DFT results

Within DFT (r2SCAN), TaW3 [P2/m] is found to have a ħω_p of 6.4 eV, a root-mean-square Fermi velocity of 0.88 ×10⁶ m/s, a ħω_ln of 18 meV, a λ-weighted rms phonon frequency √⟨ω²⟩ of 20 meV, an EPC constant λ × second moment of the phonon energy ⟨ω²⟩ of 65 meV² and a λ-weighted median phonon energy of 20 meV.